Computed values

According to r2SCAN meta-GGA, monoclinic NaBa₁₆Cu₃₁O₃₂ (C2/m) has a ΔE_f of -1.5 eV atom⁻¹.